Calculations on a (100) slab of tetragonal SnPbSeTe (P4/nmm) (6.6 Å film) with MACE-MPA-0 (machine-learned potential) yield a surface energy of 0.32 J/m².

Calculations on the (100) surface of Hg5Se2Te3 (C2) (20.5 Å film) with revPBE (remark: doubtful: it includes the strain energy of another functional's geometry) yield a surface energy of 0.19 J/m².

With PET-OMat-S (machine-learned potential), we obtain for a (010) slab of orthorhombic CoPtGeSi (Pmc2_1) (12.1 Å film) a surface energy of 1.60 J/m².

Calculations on a (11-20) slab of monoclinic ordered Ga0.4Al0.6As (Cm) (4.0 Å film) with DFT-r2SCAN yield a surface energy of 0.64 J/m².

Calculations on a (0001) slab of rhombohedral InGaO3 (R-3) (4.8 Å film) with DFT-PBEsol (remark: doubtful: it includes the strain energy of another functional's geometry) yield a surface energy of 1.32 J/m².

Calculations on a (001) slab of 3C-silver (4.0 Å film) with DFT-PBEsol (remark: doubtful: it includes the strain energy of another functional's geometry) yield a surface energy of 1.14 J/m². As measured, Ag (Fm-3m) has a mean surface energy of 1.14 J/m² (crystal-vapour).

With DFT-PBEsol, we obtain for a (001) slab of rock-salt lanthanum monosulfide (17.4 Å film) a surface energy of 0.68 J/m².

Calculations on a (10-10) slab of wurtzite copper(I) chloride (P6_3mc) (12.9 Å film) with DFT-PBEsol yield a surface energy of -0.10 J/m².

With MACE-MPA-0+D3(BJ) (machine-learned potential), we obtain for a (11-20) slab of trigonal In3P2As (P3m1) (4.2 Å film) a surface energy of 0.64 J/m².

With r2SCAN+D3(BJ), we obtain for a (11-20) slab of rhombohedral ordered In0.5Ga0.5P0.5As0.5 (R3m) (12.4 Å film) a surface energy of 0.84 J/m².

With DFT-r2SCAN, we obtain for a (110) slab of cubic MnNiAlSi (F-43m) (8.0 Å film) (remark: doubtful: it includes the strain energy of another functional's geometry) a surface energy of 1.10 J/m².

With EAM (force field), we obtain for a (001) slab of orthorhombic ordered W0.5Mo0.5 (Pmmm) (4.4 Å film) a surface energy of 2.38 J/m².

With MACE-MPA-0 (machine-learned potential), we obtain for the (11-20) surface of PdNi (R-3m) (6.7 Å film) a surface energy of 1.69 J/m².

Calculations on a (11-20) slab of trigonal ordered Mg0.5Zn0.5O (P3m1) (4.9 Å film) with PBEsol+D3(BJ) yield a surface energy of 1.78 J/m².

With DFT-PBE, we obtain for a (001) slab of scandium aluminate perovskite (Pnma) (4.9 Å film) (remark: doubtful: it includes the strain energy of another functional's geometry) a surface energy of 1.56 J/m².

Calculations on the (10-10) surface of 2H-AuAlO2 (P63/mmc) (7.6 Å film) with DFT-PBE yield a surface energy of 0.84 J/m².

Calculations on a (010) slab of monoclinic ordered W0.5Mo0.5CS (Cm) (5.6 Å film) with DFT-PBE (remark: doubtful: it includes the strain energy of another functional's geometry) yield a surface energy of -0.50 J/m².

Calculations on a (11-20) slab of hexagonal PbSiC2 (P6_3mc) (5.1 Å film) with SevenNet-l3i5 (machine-learned potential) yield a surface energy of 0.61 J/m².

With DFT-PBEsol, we obtain for a (010) slab of orthorhombic TiPtSi2 (Pmn2_1) (11.3 Å film) (remark: doubtful: it includes the strain energy of another functional's geometry) a surface energy of 1.74 J/m².

Calculations on a (110) slab of half-Heusler titanium cobalt antimonide (8.3 Å film) with PET-OMat-S (machine-learned potential) yield a surface energy of 1.72 J/m².

Calculations on a (11-20) slab of hexagonal KSn2AsBr2 (P-6m2) (6.3 Å film) with DFT-PBEsol yield a surface energy of 0.32 J/m².

Calculations on a (11-20) slab of trigonal ordered In0.5Al0.5Sb (P3m1) (6.7 Å film) with SCAN (remark: doubtful: it includes the strain energy of another functional's geometry) yield a surface energy of 0.51 J/m².

Calculations on the (110) surface of MoCoSi (F-43m) (9.7 Å film) with PET-OMat-S (machine-learned potential) yield a surface energy of 1.87 J/m².

With DFT-PBE, we obtain for the (001) surface of rock-salt LaSb (Fm-3m) (13.1 Å film) a surface energy of 0.49 J/m².